Q: What does HSE06 on r²SCAN+rVV10 geometries give for a free-standing (-111) slab of monoclinic (P21/c) ZrO2 with 3 cation layers (44 Å² surface cell, 4 H2O added to each of the top and bottom faces) (remark: not checked against measurements; some molecules are loosely bound and turn easily; sensitive to the arrangement of H)?
A: The magnitude of the difference between its faces' vacuum levels is 0.92 eV and the change in ionisation energy from the bare film (from the bulk band edge, mean of both faces) is -1.04 eV.

Task: estimate the r²SCAN+rVV10 result for a freestanding Hf0.5Zr0.5O2 membrane with (112) faces and 8 cation layers, derived from the tetragonal P42/nmc polymorph (indices based on a 3.6 × 3.6 × 5.2 Å unit cell, layered Hf/Zr ordering, 1 adsorbed HF per face, 37 Å² surface cell) (remark: not checked against measurements; it may have no barrier to the lower form; sensitive to the arrangement of H; only metastable).
Answer: magnitude of the difference between its faces' vacuum levels 0.10 eV

Q: What does r²SCAN+rVV10 give for a free-standing (-101) slab of monoclinic (P21/c) HfO2 with 8 cation layers (35 Å² surface cell, 1 HCl added to each of the top and bottom faces) (remark: not checked against measurements; sensitive to the arrangement of H)?
A: The magnitude of the difference between its faces' vacuum levels is 0.01 eV and the change in ionisation energy from the bare film (from the bulk band edge, mean of both faces) is 1.10 eV.

Task: estimate the PBEsol on r²SCAN+rVV10 geometries result for a suspended 6-cation-layer-thick TiO2 membrane cut parallel to the (001) plane of anatase (I41/amd) ((2×2) surface cell of 57 Å², 6 H2O adsorbed per side) (remark: not checked against measurements; some molecules are loosely bound and turn easily; sensitive to the arrangement of H).
Answer: magnitude of the difference between its faces' vacuum levels 0.08 eV